According to DFT-LDA, tin(IV) oxide in No. 180 (remark: doubtful: it includes the strain energy of another functional's geometry) has an energy relative to the rutile structure of 659.6 meV/atom.
According to MS2, VTiSi2 in Cmmm (+3% uniaxial strain along [001], other dimensions held) has a density of states within about 0.2 eV of the Fermi level of 0.638 states/eV per atom, a mean Fermi velocity of 3.456 10⁵ m/s, an energy relative to the unstrained cell of 10.22 meV/atom and a uniaxial stress, positive in tension of 7.820 GPa.
At the DFT-LDA level, B₂NAs in No. 35 shows a calculated smallest direct gap of 0.379 eV.
At the DFT (PBE) level, In₄GaBi₅ in No. 160 (biaxially strained by +1.5% in the (0001) plane) shows an energy relative to the unstrained cell of 3.136 meV/atom and a mean in-plane stress, positive in tension of 0.819 GPa.
According to DFT (PBEsol), Ba₂ZrGeO₆ in No. 38 (at the lattice parameters of Pb₂ZrGeO₆) has a bulk modulus of 131 GPa.
At the PET-MAD-S 1.6 (machine-learned potential) level, Hg₆S₅Se in No. 156 (remark: without LO-TO splitting) shows a highest zone-center phonon frequency of 275 cm⁻¹.
According to PBEsol+SOC, TaWMoP₃ in No. 8 has a density of states within about 0.2 eV of the Fermi level of 0.500 states/eV per atom.
According to SCAN, In₂BN₂As in No. 44 (remark: doubtful: it includes the strain energy of another functional's geometry) has a formation energy of -0.2 eV per atom.
At the DFT (PBEsol) level, HfMoSi in No. 62 shows a longest distance from Hf to its first shell of neighbours of 3.052 Å.
At the optB88-vdW level, MoSeTe in No. 164 (biaxially strained by -3.6% in the (0001) plane) shows a calculated smallest direct gap of 1.407 eV.
In the lab, unstrained CrVO4 (CrVO4 type, Cmcm) shows an ordered moment of 2.1 μB (for Cr, neutron diffraction). At the PW91 level, orthorhombic chromium(III) vanadate (ε_[001] = -1%, uniaxial) shows a largest spin moment on one atom of 2.906 μB.
At the revPBE level, GeScInSe4 in I-4m2 (+3% biaxial strain in the (001) plane) shows a density of states within about 0.2 eV of the Fermi level of 0.283 states/eV per atom, an energy relative to the unstrained cell of 16.60 meV/atom and a mean in-plane stress, positive in tension of 2.776 GPa.